SrYScTe4 in P2/m was studied in r²SCAN+rVV10 and r²SCAN, where its mean longitudinal polar phonon equals 25 meV.
CaB2C6 in #42 was studied in r2SCAN, where its mean longitudinal polar phonon equals 40 meV.
Within r2SCAN, BaO in P63/mmc is found to have a mean longitudinal polar phonon of 49 meV.
Al2(CN2)3 in R-3c was studied in r2SCAN, where its mean longitudinal polar phonon equals 85 meV.
Within r2SCAN, SrCa3O4 in Pm-3m is found to have a mean longitudinal polar phonon of 63 meV.
Within r2SCAN, half-Heusler TiPtGe in #216 is found to have a mean longitudinal polar phonon of 32 meV.
TiSnO4 in #109 was studied in r2SCAN, where its mean longitudinal polar phonon equals 74 meV.
Ag2In2GeS6 in #9 was studied in r2SCAN, where its mean longitudinal polar phonon equals 24 meV.
Mg3MoN4 in C2/m was studied in r2SCAN, where its mean longitudinal polar phonon equals 81 meV.
Within r²SCAN+rVV10 and r²SCAN, Bi2In4S9 in #11 is found to have a mean longitudinal polar phonon of 25 meV.
Within r2SCAN, CaGa2S4 in #70 is found to have a mean longitudinal polar phonon of 36 meV.
BaLa2PtO5 in P4/mbm was studied in r2SCAN, where its mean longitudinal polar phonon equals 44 meV.